Simulation summary

HSE06@PBE run on Hf3ZrSe8 (P-3m1), sheet, 1 layer finished: EA = 4.67 eV
WC run on HfSeTe, As-on-Te substitution (AsTe) in a sheet, 8.33% As finished: density of electronic states g(E) within roughly 0.4 eV on either side of the Fermi level = 0.178 states/eV per atom
LDA run on InAlNSb (R3m) finished: E_form = -0.09 eV per atom
HSE06@PBE run on ordered RbBr0.5I0.5 (110) (P4/mmm), 14.2 Å film finished: ionisation energy = 6.45 eV
PET-OMat-S (machine-learned potential) run on Fe2PtPd (Pmmm) finished: polycrystalline shear modulus in the Voigt-Reuss-Hill approximation = 124.1 GPa, E_VRH = 189.3 GPa, νH = -0.237, vL (polycrystal) = 3.988 km s⁻¹, aggregate shear-wave velocity VS = 3.079 km s⁻¹, elastic-constant Debye temperature TD = 415.4 K
PBE run on Be4PdZn (F-43m), Ni-on-Zn substitution (NiZn), 1 in 4 finished: density of electronic states g(E) within roughly 0.4 eV on either side of the Fermi level = 0.182 states/eV per atom
r2SCAN run on SnSi2O6 (C2), vanadium-on-Sn substitution, 1 in 4 finished: total magnetic moment per cell = 1 μ_B, maximum site-projected spin moment = 0.733 μ_B
PBEsol run on BaPbTi2O6 (I4mm) finished: unit-cell edge length a = 5.556 Å, lattice constant c = 8.220 Å
r2SCAN+rVV10 run on zinc-blende SiGe (F-43m), neutral Ge vacancy, 32-atom cell (remark: doubtful: the moment doesn't fit the electron count, so bands are partly filled on this k-mesh) finished: total magnetic moment per cell = 0.667 μ_B, maximum site-projected spin moment = 0.049 μ_B
rVV10 run on PtMo3Te8 (Pmm2) finished: unit-cell edge length a = 3.611 Å, b lattice parameter = 14.13 Å, lattice constant c = 6.324 Å, mass density = 7.739 g/cc, ⟨dNN⟩ = 2.768 Å, average nearest-neighbor distance around Te (CN = 3) = 2.783 Å
r2SCAN+rVV10 run on In3GaSe2S2 (P3m1), Br-on-S substitution (BrS) (site 2 of 2), 1 in 8 (remark: doubtful: the moment doesn't fit the electron count, so bands are partly filled on this k-mesh) finished: total magnetic moment per cell = 0.778 μ_B, maximum site-projected spin moment = 0.049 μ_B
PBEsol run on MoSTe (P-3m1), 2D slab, 2 layers finished: calculated E_gap = 0.86 eV
PBEsol run on Mg3SSeTe (11-20) (P3m1), 4.2 Å film finished: ⟨dNN⟩ = 2.472 Å, slab thickness d between the centres of the outermost atoms = 3.078 Å, min. internuclear distance = 2.364 Å
PW91 run on AuAg (R-3m), (11-20) surface, 4.4 Å film (remark: doubtful: it includes the strain energy of another functional's geometry) finished: surface energy = 0.92 J m-2
HSE06@PBE run on HfSnO4 (110) (I41md), 9.6 Å film finished: EA = 4.99 eV
LDA run on ferroelectric LiNbO3 (R3c) (remark: doubtful: it includes the strain energy of another functional's geometry) finished: E_form = -2.90 eV per atom; vs expt.: formation enthalpy = -1338 kJ/mol
PET-OMat-S (machine-learned potential) run on ordered Sc0.5Al0.5N (11-20) (R3m), 9.7 Å film finished: surface energy = 1.35 J m-2
HSE06@PBE run on Al3PAs2 (100) (I-4m2), 8.0 Å film finished: calculated E_gap = 1.94 eV
mBJ run on CsRbSr2Cl6 (Amm2) finished: electron effective mass m* = 1.03 m_0
PBE run on CaAgP (P-62m), neutral native Ca interstitial (Ca_{i}), 27-atom cell, from the pure elements finished: defect formation enthalpy ΔHf = 4.39 eV
PBEsol run on AlBAs2 (11-20) (R3m), 3.7 Å film finished: surface energy = 0.54 J m-2
HSE06@PBE run on PbO (Pmn21), 2D slab, 4 layers finished: EA = 2.73 eV
LDA run on NbW2MoS8 (P3m1) (remark: doubtful) finished: density of electronic states g(E) within roughly 0.4 eV on either side of the Fermi level = 0.187 states/eV per atom
PW91 run on rocksalt ZnO (Fm-3m) finished: calculated E_gap = 0.77 eV; vs expt.: ZnO (hexagonal, P63mc): band gap = 3.3 eV